At the r2SCAN level, Co$_4$VGe$_2$ (No. 166) shows an elastic shear modulus of 71.4 GPa, a Young modulus of 187 GPa, a Poisson's ratio σ of 0.31, a ρ of 8.21 g/cm3, an inverse volume compressibility of 166 GPa and a universal elastic anisotropy index of 0.53.

According to r²SCAN+rVV10, CmAt3 (R-3) has a total magnetization of 0.00 μB per formula unit.

At the r2SCAN level, NaRaIrH6 (F-43m) shows an electron effective mass m$_n$* (density of states) of 1.4 m0, an effective density of states for electrons at T = 300 K of 4.4e+19 per cm³, an energy distance from the lowest conduction band to the next of 2.14 eV, an effective mass (holes) of 47 m0, a m*$_{DOS}$,h of 37 m0 and an effective DOS N$_v$ (T = 300 K) of 5.8e+21 per cm³.

According to r2SCAN, Ag$_2$Sr$_2$SeSF$_2$ (No. 99) has a d$_{NN}$(Sr–F) of 2.48 Å, a d$_{NN}$(Ag–S) of 2.69 Å and a d$_{NN}$(Ag–Se) of 2.78 Å.

At the r2SCAN level, MoVNbTi (No. 216) shows a number of 4d electrons per molybdenum atom in filled states of 5.4 and a centre of gravity of the occupied Mo 4d states with respect to the Fermi energy of -1.79 eV.

According to r2SCAN, Sn$_2$MoNb$_4$Si (No. 140) has a number of 5p electrons per tin atom in filled states of 2.8, a centre of gravity of the occupied Sn 5p states with respect to the Fermi energy of -3.49 eV, a number of 3p electrons per silicon atom in filled states of 2.8 and a centre of gravity of the occupied Si 3p states with respect to the Fermi energy of -4.12 eV.

According to r2SCAN, Pd$_6$NiMo$_2$ (No. 69) has an electric field gradient (EFG) V$_{zz}$ at molybdenum nuclei of -2.29 ×10²¹ V/m², an asymmetry parameter of the electric field gradient at Mo of 0.74, an unsigned quadrupole coupling constant (QCC) of Mo of 1.22 MHz, a highest pure quadrupole resonance frequency of molybdenum of 0.337 MHz, an electric field gradient (EFG) V$_{zz}$ at nickel nuclei of 2.98 ×10²¹ V/m² and an asymmetry parameter of the electric field gradient at Ni of 0.06.

According to r²SCAN+U, MnZn$_2$SiO$_6$ (No. 4) has a magnetization of 0.32 T.

According to r2SCAN, IrMn$_3$ (No. 59) has a magnetization of 0.80 T and a spin polarization P at the Fermi energy of -31 %.

At the HSE06 level, C$_{13}$H$_9$BCl$_3$N (No. 2) shows a calculated band gap E$_g$ of 2.53 eV.

At the r2SCAN level, CrCeN2H (P4/mmm) shows an electron effective mass m$_n$* (density of states) of 1.8 m0, an effective density of states for electrons at T = 300 K of 6.3e+19 per cm³, a separation between the lowest conduction band and the next one of the same spin of 0.08 eV, an effective mass (holes) of 6.1 m0, a m*$_{DOS}$,h of 14 m0 and an effective DOS N$_v$ (T = 300 K) of 1.4e+21 per cm³.

According to r2SCAN, Na2Ba2UO2S4 (P-1) has a C$_{11}$ of 74.0 GPa, a C$_{12}$ of 16.5 GPa, a C$_{13}$ of 28.3 GPa, a C$_{22}$ of 83.8 GPa, a C$_{23}$ of 34.8 GPa and a C$_{33}$ of 78.9 GPa.

At the r²SCAN+rVV10 level, Pu$_2$ThRb$_3$S$_6$ (No. 12) shows a (ρλ)_max (worst transport axis) of 423 ×10⁻¹⁶ Ω m² and a transport spin polarization of 100 %.

At the r2SCAN level, TaFeNiIr (Pmmm) shows a magnetization of 0.41 T and a spin polarization P at the Fermi energy of -69 %.

According to r2SCAN, Au$_5$Pd$_5$Mg$_2$ (No. 12) has a C$_{44}$ of 68.0 GPa, a C$_{55}$ of 63.6 GPa, a C$_{66}$ of 62.8 GPa, a C$_{15}$ of -1.8 GPa, a C$_{25}$ of 0.6 GPa and a C$_{35}$ of -2.8 GPa.

At the r2SCAN level, FePt9Sn2 (P4/mmm) shows a C$_{11}$ of 309 GPa, a C$_{12}$ of 193 GPa, a C$_{13}$ of 189 GPa, a C$_{33}$ of 305 GPa, a C$_{44}$ of 80.6 GPa and a C$_{66}$ of 87.8 GPa.